Computed values

We ran r2SCAN+rVV10 on the reaction O-H* + Mn(iPr-amd)2 → O-Mn(iPr-amd)* + HiPr-amd (first ligand exchange; iPr-amd = N,N'-diisopropylacetamidinato) on hydroxylated (101) surface of α-cristobalite SiO2, 4.9 OH nm⁻², all single silanols (surface supercell of 1.63 nm²) (remark: a second program differs on some of this step's energies) and found that its length of the new Mn-O bond in the product is 1.91 Å.